DFT (r2SCAN) predicts that Ca(O2)2 (P42/n) has a largest atomic moment of 0.33 μB, a magnetisation of 0.34 T and a lead of parallel spins over the best other order of 1.4 meV per magnetic atom.

DFT (r2SCAN) gives Lu$_{2}$MnSi$_{4}$ (No. 38) a largest atomic moment of 1.69 μB, a magnetisation of 0.00 T, a size of the spin polarisation at Fermi level of 0.0 % and a lead of parallel spins over the best other order of -71 meV per magnetic atom.

DFT (r2SCAN) predicts that MnOs (No. 221) has a largest atomic moment of 3.26 μB, a magnetisation of 1.31 T, a size of the spin polarisation at Fermi level of 81 % and a lead of parallel spins over the best other order of 74 meV per magnetic atom.

r2SCAN+U+rVV10 predicts that Mn$_{5}$Cl$_{8}$ (No. 12) has a largest atomic moment of 4.48 μB, a magnetisation of 0.00 T and a lead of parallel spins over the best other order of -60 meV per magnetic atom.